First-principles data

Crystal & Space group & Case & Functional & Remark & Result \\
\hline
OH-terminated amorphous Al2O3 (7.2 OH nm⁻²) & - & Cl atom (bonded to Si; accepting 2 H bonds from O) of intact adsorbed SiH2Cl2, adsorbate coverage of 0.90 per nm² & r2SCAN on r2SCAN+rVV10 geometries & one small patch, and a learned potential made the glass; the surface is metastable, as it has a lower form; a bond of the surface opens & Bader charge of Cl (ground state) -0.76 e; Bader charge of Cl (with the core hole, counting its charge) 0.00 e; adsorbate's gain of Bader electrons with the core hole (which overstates the charge transfer) 0.13 \\
clean Ru(0001) surface & - & Cl atom (in Cl2Si; bonded to Si, and to Ru of the surface) of reacted Si2Cl6 (split into ClSi (on Ru), 3 × Cl (on Ru) and Cl2Si (on Ru)), adsorbate coverage of 0.99 per nm² & r2SCAN on r2SCAN+rVV10 geometries & other products may be lower & Bader charge of Cl (ground state) -0.67 e; Bader charge of Cl (with the core hole, counting its charge) -0.08 e; adsorbate's gain of Bader electrons with the core hole (which overstates the charge transfer) 0.80 \\
chlorine-passivated Si(100)-2×1 surface with a single Cl on every dimer atom & - & surface Cl atom (bonded to Mo of the adsorbate; 2.4 Å above the adsorbate-free surface's top heavy atom) beside reacted MoO2Cl2 (turned into Cl3MoO2 (with Cl from the slab, on Si)), adsorbate coverage of 0.85 per nm² & r2SCAN on r2SCAN+rVV10 geometries & other products may be lower; less sure, as electrons probably drifted into a level that the hole pulls down & Bader charge of Cl (with the core hole, counting its charge) 0.12 e \\
clean W(110) surface & - & Cl atom (in Cl3Hf; bonded to Hf) of the adsorbed product of the step HfCl4 → HfCl3* + Cl*, adsorbate coverage of 0.88 per nm² & r2SCAN on r2SCAN+rVV10 geometries & the product may have lower forms & Bader charge of Cl (ground state) -0.64 e \\
monoclinic O2Zr & #14 & complex of F replacing O and Cl replacing O, charge +2, on the O site with 3 Zr at 2.05 to 2.16 Å, atom: Cl with 5 Zr at 2.44 to 3.29 Å, 8 O at 2.64 to 3.03 Å and 1 F at 2.71 Å, part of the defect & DFT (r2SCAN) & - & Bader charge of Cl (ground state) -0.68 e \\
clean Ir(111) surface & - & Cl atom (bonded to 3 Ir of the surface) of adsorbed atomic Cl, adsorbate coverage of 0.98 per nm² & r2SCAN on r2SCAN+rVV10 geometries & - & Bader charge of Cl (ground state) -0.35 e; Bader charge of Cl (with the core hole, counting its charge) 0.01 e; adsorbate's gain of Bader electrons with the core hole (which overstates the charge transfer) 0.64 \\
bare Cu(111) & - & Cl atom (bonded to Al, and to Cu of the surface) of intact adsorbed AlMe2Cl, coverage 1.14 per nm² & r2SCAN on r2SCAN+rVV10 geometries & - & Bader charge of Cl (ground state) -0.73 e; Bader charge of Cl (with the core hole, counting its charge) -0.09 e; adsorbate's gain of Bader electrons with the core hole (which overstates the charge transfer) 0.52 \\
TiN(100) (clean surface) & - & Cl atom (bonded to Ti of the surface) of adsorbed atomic Cl, adsorbate coverage of 0.86 per nm² & r2SCAN on r2SCAN+rVV10 geometries & - & Bader charge of Cl (ground state) -0.71 e; Bader charge of Cl (with the core hole, counting its charge) -0.02 e; adsorbate's gain of Bader electrons with the core hole (which overstates the charge transfer) 0.31 \\
OH-terminated amorphous HfO2 (6.7 OH nm⁻²) & - & Cl atom (in Cl2HHfO; bonded to Hf; one of 2 alike) of the adsorbed product of the step O-HfCl3* + H2O → O-HfCl2(OH)* + HCl (earlier: HfCl4 binds at O-H and loses Cl as HCl), adsorbate coverage of 0.84 per nm² & r2SCAN on r2SCAN+rVV10 geometries & one small patch, and a learned potential made the glass; the product may have lower forms & Bader charge of Cl (ground state) -0.67 e; Bader charge of Cl (with the core hole, counting its charge) 0.09 e; adsorbate's gain of Bader electrons with the core hole (which overstates the charge transfer) 0.18; range of the initial-state Cl 2p3/2 shifts over the like atoms (highest less lowest) 0.24 eV \\
(101) surface of α-cristobalite SiO2 with a single-silanol density of 4.9 nm⁻² & - & Cl atom (in AlCl; bonded to Al) of reacted AlCl (turned into AlClHO (with OH from the slab, on O and Si)), adsorbate coverage of 0.61 per nm² & r2SCAN on r2SCAN+rVV10 geometries & other products may be lower & Bader charge of Cl (ground state) -0.81 e; Bader charge of Cl (with the core hole, counting its charge) 0.02 e; adsorbate's gain of Bader electrons with the core hole (which overstates the charge transfer) 0.24 \\
Si3N4(0001) (β phase, NH2: 6.0 nm⁻², NH: 6.0 nm⁻²) & - & Cl atom (bonded to Al; accepting 2 H bonds from N) of intact adsorbed AlMe2Cl, adsorbate coverage of 0.67 per nm² & r2SCAN on r2SCAN+rVV10 geometries & - & Bader charge of Cl (ground state) -0.84 e; Bader charge of Cl (with the core hole, counting its charge) -0.01 e; adsorbate's gain of Bader electrons with the core hole (which overstates the charge transfer) 0.10 \\
OH-terminated amorphous InGaZnO4 (6.9 OH nm⁻²) & - & Cl atom (in AlClHO; bonded to Al) of the adsorbed product of the step O-AlCl2* + H2O → O-AlCl(OH)* + HCl (earlier: AlCl3 monomer binds at O-H and loses Cl as HCl), adsorbate coverage of 0.86 per nm² & r2SCAN on r2SCAN+rVV10 geometries & one small patch, and a learned potential made the glass; the surface is metastable, as it has a lower form; the product may have lower forms & Bader charge of Cl (ground state) -0.83 e; Bader charge of Cl (with the core hole, counting its charge) 0.04 e; adsorbate's gain of Bader electrons with the core hole (which overstates the charge transfer) 0.14 \\
4H-CSi & - & complex of an O interstitial and Cl replacing C, 4H polytype, charge +1, on the C site with 4 Si at 1.89 Å, atom: Cl with 2 Si at 2.04 to 2.10 Å and 1 O at 2.23 Å, part of the defect & DFT (r2SCAN) & - & Bader charge of Cl (ground state) -0.92 e \\
OH-terminated amorphous Ta2O5 (4.7 OH nm⁻²) & - & Cl atom (in Cl2HHfO; bonded to Hf; accepting an H bond from O; one of 2 alike) of the adsorbed product of the step O-HfCl3* + H2O → O-HfCl2(OH)* + HCl (earlier: HfCl4 binds at O-H and loses Cl as HCl), adsorbate coverage of 0.79 per nm² & r2SCAN on r2SCAN+rVV10 geometries & one small patch, and a learned potential made the glass; the surface is metastable, as it has a lower form; the product may have lower forms & Bader charge of Cl (ground state) -0.70 e; Bader charge of Cl (with the core hole, counting its charge) 0.05 e; adsorbate's gain of Bader electrons with the core hole (which overstates the charge transfer) 0.17 \\
RuAl(110) (clean surface) & - & Cl atom (in AlCl2; bonded to Al, and to Ru of the surface) of reacted AlCl3 (split into AlCl2 (on Ru) and Cl (on Al and Ru)), adsorbate coverage of 1.00 per nm² & r2SCAN on r2SCAN+rVV10 geometries & other products may be lower & Bader charge of Cl (ground state) -0.71 e; Bader charge of Cl (with the core hole, counting its charge) -0.10 e; adsorbate's gain of Bader electrons with the core hole (which overstates the charge transfer) 0.64 \\
NiAl(110) (clean surface) & - & Cl atom (bonded to Ni and 2 Al of the surface; one of 2 alike) of reacted Cl2 (split into 2 × Cl (on Al and Ni)), adsorbate coverage of 1.08 per nm² & r2SCAN on r2SCAN+rVV10 geometries & other products may be lower & Bader charge of Cl (ground state) -0.77 e; Bader charge of Cl (with the core hole, counting its charge) -0.15 e; adsorbate's gain of Bader electrons with the core hole (which overstates the charge transfer) 0.41 \\
clean Rh(111) surface & - & Cl atom (bonded to Al) of intact adsorbed AlCl3, adsorbate coverage of 1.01 per nm² & r2SCAN on r2SCAN+rVV10 geometries & at best metastable, as a reacted form is lower & Bader charge of Cl (ground state) -0.79 e; Bader charge of Cl (with the core hole, counting its charge) -0.03 e; adsorbate's gain of Bader electrons with the core hole (which overstates the charge transfer) 0.48 \\
O(2×1)/Mo(110) with threefold-hollow adsorption at θ_O = 0.5 & - & Cl atom (in Cl3Ti; bonded to Ti, and to 2 Mo of the surface) of the adsorbed product of the step TiCl4 → TiCl3* + Cl*, adsorbate coverage of 0.89 per nm² & r2SCAN on r2SCAN+rVV10 geometries & the product may have lower forms & Bader charge of Cl (ground state) -0.60 e; Bader charge of Cl (with the core hole, counting its charge) -0.04 e; adsorbate's gain of Bader electrons with the core hole (which overstates the charge transfer) 0.61 \\